Calculated properties

[DFT-PBE] Hf2S in P63/mmc, neutral S interstitial, 24-atom cell: largest shift of a host atom = 0.154 Å